formula; space group; case; theory; remark; E_surf [J/m2]
(1 1 1) orthorhombic BaTm₂Te₄ surface; Pnma; -; r²SCAN+rVV10; -; 0.7
(213̄1) hexagonal BaPd₃Au₂ surface; P6/mmm; -; DFT-r2SCAN; -; 1.1
(0001) hexagonal Ti₅Ga₄ surface; P6₃/mcm; -; DFT-r2SCAN; -; 1.8
(0 0 1) tetragonal Y₆Tl₃O₂ surface; I4/mmm; -; r²SCAN+rVV10; -; 0.9
(1 1 1) tetragonal YbB₄ surface; P4/mbm; -; r²SCAN+rVV10; -; 2.3
(1 1 1̄) monoclinic Sn₇W₈TcO₃₂ surface; C2; -; DFT-r2SCAN; -; 0.4
Cu2CdSiTe3S; Cm; (010) surface; r²SCAN+rVV10; -; 0.6
(0 2 1) monoclinic Mg₁₆InGa₇P₈N₃₂ surface; Cm; -; DFT-r2SCAN; may be polar; 2.2
BaRhZn3; Imma; (100) surface; r²SCAN+rVV10; -; 1.1
(112̄0) trigonal HgBiSb surface; P3m1; -; r²SCAN+rVV10; perhaps lowered by a distortion; 0.5
(0 1 1) triclinic PbHg₇Zn₈S₁₆ surface; P1; -; DFT-r2SCAN; -; 0.3
(2 1 0) cubic PdSnSe surface; P2₁3; -; r²SCAN+rVV10; -; 0.9
Cu2MgSiTe3S; Cm; (110) surface; r²SCAN+rVV10; -; 0.5
(2 0 1) monoclinic CuMgInTe₃ surface; Cm; -; r²SCAN+rVV10; may be polar; 0.5
(1 3 1) orthorhombic TbNi₄Si surface; Cmmm; without spin polarization; DFT-r2SCAN; -; 2.0
CaPtGe2; Immm; (001) surface; DFT-r2SCAN; -; 0.9
C2HN7O6; P21/c; (11-1) surface; r²SCAN+rVV10; -; 0.2
(1 1 0) cubic Rh₂TaGa surface; Fm3̄m; -; DFT-r2SCAN; -; 1.6
(1 0 1) triclinic K₂SnSe₃ surface; P1̄; -; DFT-r2SCAN; -; 0.1
(1 0 5) tetragonal MgHgSnSe₄ surface; I4̄; -; r²SCAN+rVV10; -; 0.5
Er2MgTe4; Fd-3m; (311) surface; r²SCAN+rVV10; -; 0.7
(1 1 1̄) monoclinic Ca₃Ni₄V(SO₄)₈ surface; C2/m; -; r²SCAN+U; -; 0.7
LuY15Mo16O48; Cm; (021) surface; r²SCAN+U; -; 1.6
ScIr2In; P4/mmm; (101) surface; DFT-r2SCAN; -; 1.9